DFT results

a free-standing (001) film of 6 cation layers cut from monoclinic (P21/c) HfO2 (with 1 × (O replaced by 2 F) on each face per 26 Å² cell) was studied in HSE06 on r2SCAN+rVV10 geometries (remark: this method missed its lab check; the k-mesh can miss a band edge), where its depth of the bulk valence band maximum below the average of the two surface vacuum levels equals 8.44 eV.
Within one-shot HSE06 on r2SCAN+rVV10 orbitals and geometries, a free-standing (001) film of 6 cation layers cut from tetragonal (P42/nmc) ZrO2 (indexed on a 3.6 × 3.6 × 5.2 Å cell, with 2 HF taken up on each face per 26 Å² cell) (remark: this method missed its lab check; it may have no barrier to the lower form; sensitive to the arrangement of H; only metastable; the k-mesh can miss a band edge) is found to have a depth of the bulk valence band maximum below the average of the two surface vacuum levels of 8.79 eV.